Calculated properties

DFT-PBEsol predicts that AsGa$_{2}$N in P$\bar{4}$m2, tetragonal (remark: without LO-TO splitting) has a highest-frequency Γ mode without LO–TO splitting of 459 cm-1.
DFT (LDA) predicts that In$_{4}$N$_{5}$Y in I4/m, tetragonal (-0.75% biaxial strain in the (001) plane) has an orientationally averaged effective hole mass (harmonic average) of 0.573 mₑ.
CHGNet 0.3.0 (machine-learned potential) gives Ir$_{2}$RuW in Pmm2, orthorhombic an atomic volume of 15 Å3/atom.
DFT-r2SCAN predicts that CdMg$_{5}$Te$_{6}$ in C2, monoclinic (+2% uniaxial strain along [010]) has an average electron effective mass of 0.35 mₑ.
DFT-PBE predicts that GaO$_{7}$PPb$_{3}$ in P6$_{3}$mc, hexagonal has an average electron effective mass of 0.60 mₑ.
PET-OMAD-S (machine-learned potential) gives Fe2Si3 in P-4c2 (+2.25% biaxial strain in the (001) plane, other dimensions held) a ΔE vs. the undeformed cell of 17.26 meV atom⁻¹ and a direction-averaged in-plane stress σ$_{ip}$ (positive for tension) of 9.998 GPa.
DFT-r2SCAN gives an atomically thin sheet of BrClN$_{2}$Zr$_{2}$ (remark: doubtful) an E$_{vac}$ − E$_{VBM}$ of 6.6 eV.
DFT-r2SCAN gives CsCNS in Pnma (+1% biaxial strain in the (001) plane) an average electron effective mass of 0.85 mₑ.